Simulation summary

(001) potassium hexafluoroarsenate surface (space group C2/m), film 4.2 angstroms in thickness; HSE12; theoretical smallest direct gap 9.338 eV
In$_{3}$Al$_{2}$Sb$_{5}$ (space group I$\bar{4}$m2); hybrid DFT (HSE06); theoretical smallest direct gap 0.946 eV
monoclinic Pb3SSeTe (space group #11), (110) slab, 7.7 Å film; WC; theoretical smallest direct gap 1.384 eV
(11$\bar{2}$0) Mg$_{2}$Pb$_{3}$S$_{4}$Se surface (space group R$\bar{3}$m), film 8.0 angstroms in thickness; vdW-DF-cx (remark: doubtful: the cells may differ in a second way, such as a distortion that only some of them made, so their differences needn't come from the stated change); theoretical smallest direct gap 1.780 eV
KGaSe$_{2}$ (space group C2/c); DFT (r2SCAN); theoretical smallest direct gap 2.986 eV
(001) IrBiTe surface (space group P2$_{1}$3), film 13.0 angstroms in thickness; DFT-PBEsol; theoretical smallest direct gap 0.255 eV
orthorhombic InGaAl3P5 (space group Imm2); optB88-vdW; theoretical smallest direct gap 1.663 eV
AuInTe$_{2}$ (space group Pccm), 2D sheet, 1-layer; GW (G₀W₀@r²SCAN); theoretical smallest direct gap 3.808 eV
(010) CsHO surface (space group Pnma), film 8.6 angstroms in thickness; HISS; theoretical smallest direct gap 4.259 eV
KZn4P3 (space group R-3m); hybrid DFT (HSE06); theoretical smallest direct gap 1.353 eV
(100) InAl$_{2}$NP$_{2}$ surface (space group I$\bar{4}$m2), film 9.4 angstroms in thickness; hybrid DFT (HSE06); theoretical smallest direct gap 1.236 eV
(11$\bar{2}$0) Rb$_{2}$KRhCl$_{6}$ surface (space group P$\bar{3}$m1), film 10.5 angstroms in thickness; DFT (r2SCAN); theoretical smallest direct gap 1.730 eV